First-principles data

[rev-vdW-DF2] subsurface boron occupying an interstitial position in Si-terminated NiSi2(111), areal boron concentration 2.0 nm⁻², lowest-energy configuration with the atom in the first 2.58 Å below the surface (remark: a host atom moved far off its site; metastable, as a structure with a displaced host atom lies lower): vibrational wavenumber of B in the frozen host (lowest of its three modes) = 416 cm^-1, wavenumber ν̃ of the second highest of three localised boron vibrations in a static lattice = 458 cm^-1, highest of the three vibrational frequencies of B (host atoms fixed) = 683 cm^-1